Calculated properties

compound & symmetry & system & functional & remark & total energy with respect to the ferromagnetically initialised solution [meV per Fe atom] \\
\hline
CaFe$_2$BiO$_6$ & R3 & no spin & MS-B86bl & doubtful: it includes the strain energy of another functional's geometry & 545.2 \\
L12 FePd3 & Pm-3m & spins alternating (001) planes & DFT (LDA) & doubtful: it includes the strain energy of another functional's geometry & 37.62 \\
Sc$_2$Fe$_2$CSn$_2$ & C2/m & no spin & DFT (LDA) & doubtful: it includes the strain energy of another functional's geometry & -288.5 \\
Fe$_2$Pd$_6$Au & Fmmm & spins alternating (010) planes & DFT (r2SCAN) & doubtful: it includes the strain energy of another functional's geometry & 39.20 \\
ScFeGe & I4/mmm & spins alternating (001) planes & AM05 & doubtful: it includes the strain energy of another functional's geometry & 7.98 \\
FePt5 & Cmmm & no spin & N12 & doubtful: it includes the strain energy of another functional's geometry & 957.9 \\
La$_2$FePdGe$_4$ & Amm2 & no spin & SOGGA & doubtful: it includes the strain energy of another functional's geometry & -128.7 \\
Al$_{6}$Fe$_{8}$GaIn & Fmmm, no. 69 & spin-restricted & BEEF-vdW & doubtful: it includes the strain energy of another functional's geometry & 48.52 \\
Fe$_{12}$GaGe$_3$ & Imm2 & no spin & SOGGA & doubtful: it includes the strain energy of another functional's geometry & 240.2 \\
PtPd$_3$Fe$_4$ & I4/mmm & no spin & WC & doubtful: it includes the strain energy of another functional's geometry & 778.7 \\
Fe$_3$AlGe$_2$ & P6/mmm & spins alternating (0001) planes & rMS-RPBEl & doubtful: it includes the strain energy of another functional's geometry & -13.50 \\
Sr$_2$FeAsO$_6$ & I4/m & no spin & DFT (r2SCAN) & doubtful: it includes the strain energy of another functional's geometry & 2379 \\
Ta2WFe & P4/mmm & no spin & WC & doubtful: it includes the strain energy of another functional's geometry & 0.48 \\
LaFe$_4$Al$_8$ & I4/mmm & no spin & DFT (LDA) & doubtful: it includes the strain energy of another functional's geometry & 44.17 \\
ordered Fe$_3$Sn$_{0.5}$Si$_{0.5}$ & P4/mmm & no spin & LDA (VWN) & doubtful: it includes the strain energy of another functional's geometry & 104.6 \\
FeZn6 & Fm-3m & no spin & AM05 & doubtful: it includes the strain energy of another functional's geometry & 42.19 \\
ZrTa$_2$Fe$_3$ & P4/mmm & spins alternating (110) planes & TM & doubtful: it includes the strain energy of another functional's geometry & 37.02 \\
YbFe$_2$Ge$_2$ & I4/mmm & spins alternating (001) planes & BLYP & doubtful: it includes the strain energy of another functional's geometry & -17.18 \\
Fe$_3$Pd$_5$ & Cmmm & no spin & DFT (LDA) & doubtful: it includes the strain energy of another functional's geometry & 524.2 \\
Hf$_4$FeZn$_3$ & P4/mmm & no spin & DFT (LDA) & doubtful: it includes the strain energy of another functional's geometry & 15.58 \\
Pd3Fe7 & C2/m & spins alternating (010) planes & hybrid DFT (HSE06) & doubtful: it includes the strain energy of another functional's geometry & 248.1 \\
Fe$_3$Al & I4/mmm & no spin & DFT (r2SCAN) & doubtful: it includes the strain energy of another functional's geometry & 765.3 \\
Fe5Pb & P-3m1 & no spin & RPA@PBEsol & doubtful: it includes the strain energy of another functional's geometry & 527.9 \\
LaFeSe$_3$ & Pnma & no spin & BEEF-vdW & doubtful: it includes the strain energy of another functional's geometry & 570.3 \\
Fe$_3$Au$_8$ & C2/m & spins alternating (010) planes & mBEEF & doubtful: it includes the strain energy of another functional's geometry & 54.87 \\
Cd3Y4Fe2 & P2/m & no spin & DFT (r2SCAN) & doubtful: it includes the strain energy of another functional's geometry & 506.6 \\
La$_3$FeO$_6$ & Cmc2$_1$ & no spin & LAK & doubtful: it includes the strain energy of another functional's geometry & 3087 \\
YFe$_2$Al$_2$ & I4/mmm & no spin & RPA@PBEsol & doubtful: it includes the strain energy of another functional's geometry & 39.62 \\
CdFeC$_2$O$_6$ & R$\bar{3}$ & spins alternating (0001) planes & hybrid DFT (HSE06) & doubtful: it includes the strain energy of another functional's geometry & -1.49 \\
Sr$_2$Fe$_3$O$_5$ & Cmmm & no spin & SOGGA11 & doubtful: it includes the strain energy of another functional's geometry & 471.9 \\
FeSn & C2/m & no spin & BEEF-vdW & doubtful: it includes the strain energy of another functional's geometry & 314.1 \\
LiFeI4 & P2/m & spins alternating (010) planes & vdW-DF-cx & doubtful: it includes the strain energy of another functional's geometry & -73.44 \\